Calculated properties

Calculations on the (011) head-to-tail 90° domain wall in ferroelectric orthorhombic HfO2 (Pca21) (a twin that exchanges b and c, by the operation (a,c,-b)) with r²SCAN+rVV10 yield an average length of the bonds formed by Hf within a ferroelectric domain of 2.143 Å, a ⟨d(Hf)⟩ at the DW of 2.160 Å and an avg. Hf bond length, DW migration TS of 2.171 Å. Calculations on the 180° domain wall on (010) in polar orthorhombic (Pca21) Hf0.5Zr0.5O2 (with the tetragonal pattern kept and the polar layers shifted by half a cell, cations ordered in planes that alternate along c) with r²SCAN+rVV10 yield an average length of the bonds formed by Hf within a ferroelectric domain of 2.144 Å, an average length of the bonds formed by Zr within a ferroelectric domain of 2.159 Å, a ⟨d(Hf)⟩ at the DW of 2.179 Å, a ⟨d(Zr)⟩ at the DW of 2.194 Å, an avg. Hf bond length, DW migration TS of 2.195 Å and an avg. Zr bond length, DW migration TS of 2.240 Å.